DFT results

Compound  Symmetry  Theory  Polycrystalline longitudinal sound velocity [km/s]  Transverse elastic wave velocity vt of the polycrystalline material [km/s]  Debye characteristic temperature from elastic data [K]
NiAs-type TiSe  P63/mmc  PBE, from the elastic constants  5.80  3.37  416
Ba2LaAl2NbO9  P-3m1  r²SCAN, from the elastic constants  7.11  4.09  584
LaAuZn  Pnma  PBE, from the elastic constants  3.10  1.48  171
Hg2TeBr6  P1  r²SCAN+rVV10, from the elastic constants  1.81  0.93  89
Zr3Pd2CuGa3  P-62m  r²SCAN, from the elastic constants  4.98  2.35  316
TaNbN  Pca2_1  PBEsol, from the elastic constants  6.39  3.57  501
Li7PH4  I4/mmm  PBEsol, from the elastic constants  8.45  5.60  841
Na2RaSb2  I4/mmm  r²SCAN+rVV10, from the elastic constants  3.30  1.97  201
CsICl2  Pa-3  r²SCAN+rVV10, from the elastic constants  1.99  0.83  79
BaP3  C2/m  r²SCAN+rVV10, from the elastic constants  4.65  2.63  298
LuCrB4  Cmmm  PBEsol, from the elastic constants  8.00  5.19  809
CsZn2(BO3)F2  R32  r²SCAN+rVV10, from the elastic constants  3.57  1.99  210